Simulation summary

According to rev-vdW-DF2, the dissociation of adsorbed Hf(N(CH₃)₂)(NH) into adsorbed Hf(NH) and adsorbed N(CH₃)₂ on Hf/N-terminated HfN(100) (remark: the program warned about an electronic state) has a Hf-N distance in the transition state (breaking bond) of 3.31 Å, a magnitude of the transition state's imaginary frequency (rigid slab) of 64 cm-1, a net Bader charge on the adsorbate in the transition state of -0.82 e and a zero-point correction to the forward barrier of -0.05 eV.